hexagonal Ir2Co3Cr3 (P-6m2, hexagonal), biaxial ε_∥ = +1.6%, (0001) plane by PET-MAD-S 1.6 (machine-learned potential) => cell volume per atom 11.8 Å3/atom
CuAu-ordered Ga2AsP (P-4m2), +1% biaxial strain in the (001) plane by DFT (PBEsol) => elastic strain energy 1.660 meV per atom, average in-plane normal stress (+ tensile, − compressive) 1.224 GPa
Cd3HgZn2Te6 (P3m1), at 6 GPa by DFT (PBE) => cell volume per atom 29.9 Å3/atom
monoclinic ordered InAl0.5Ga0.5O3 (Cm, monoclinic), biaxial ε_∥ = +0.8%, (001) plane by HSE06@PBE => computed direct gap E_g,dir 3.453 eV
trigonal ordered Mg0.5Zn0.5O (P3m1, trigonal), biaxial ε_∥ = -1%, (10-10) plane by PBE+D3 => elastic strain energy 1.198 meV per atom, average in-plane normal stress (+ tensile, − compressive) -1.525 GPa
orthorhombic Ga4NPAs2 (Amm2, orthorhombic) by PW91 (remark: doubtful) => density of states N(E) averaged over approximately E_F ± 0.4 eV 0.102 states/eV per atom
GeSi2O6 (C222) by PBE+D3(BJ) => cell volume per atom 14.7 Å3/atom
cubic Laves phase Fe2Zr by r2SCAN meta-GGA => magnetic moment per atom 1.16 μB/atom; vs experiment: saturation moment per atom 1.03 μB (MgCu2 type)
V2IrNiSi2 (R3m) by PET-OMat-S (machine-learned potential) => stiffness matrix element C44 71.01 GPa, isotropic Poisson ratio (VRH) 0.306, longitudinal sound speed in the polycrystalline material 6.047 km s⁻¹, shear sound speed (polycrystalline) 3.199 km s⁻¹, θ_D from the mean sound velocity 433.6 K
perovskite ZrBaS3, under biaxial strain of +3% in the (100) plane, other dimensions fixed by r2SCAN meta-GGA (remark: without LO-TO splitting) => highest Γ-point phonon frequency 355 1/cm
orthorhombic PdPtCo2 (Cmmm, orthorhombic), uniaxial strain ε = -2% along [001] by DFT (PBE) => a 5.366 Å, cell length b 7.528 Å, unit-cell edge length c 2.626 Å, ρ_calc 13.13 g/cm3, mean nearest-neighbour distance 2.626 Å, d_min(Pt–first shell) 2.626 Å
cementite-type Fe3B by DFT (PBEsol) => magnetic moment per atom 1.25 μB/atom